Calculated properties

According to DFT (PBE), a tetragonal Sc2AlN3(110) slab [I4/mmm] (thickness t = 6.6 Å) has an electron affinity of 2.74 eV.
At the DFT (PBE) level, a sheet of MoS2 shows an electron affinity of 4.30 eV.
According to revTPSS, a trigonal MgCd2SeTe2(11-20) slab [P3m1] (thickness t = 8.9 Å) has an electron affinity of 3.63 eV.
At the DFT (LDA) level, a wurtzite AlP(11-20) slab (thickness t = 7.7 Å) shows an electron affinity of 4.00 eV.